compound; space group; theory; result
lanthanum thulium sulfide (LaTm3S6); P21/m; DFT-r2SCAN; "mean Bader effective charge Q_B of La 1.93 e; mean Bader effective charge Q_B of Tm 1.99 e; mean Bader effective charge Q_B of S -1.32 e"
In2VCl2F2; C2/m; r²SCAN+U+rVV10; largest spin magnetic moment in an atom-centered sphere 2.20 Bohr magnetons
C17H16AgClN2; P-1; r²SCAN+rVV10; "1s orbital population per H atom (occupied states) 0.7; hydrogen 1s band centre (filled states only, valence band top at zero) -5.84 eV; 3p orbital population per Cl atom (occupied states) 5.7; chlorine 3p band centre (filled states only, valence band top at zero) -1.74 eV"
Ba-Sr-Cu-Al compound BaSrCuAl; R3m; r²SCAN+rVV10; "absolute value of the nuclear quadrupole coupling constant of copper 23.2 MHz; highest zero-field quadrupole resonance frequency of the Cu nuclei 11.6 MHz"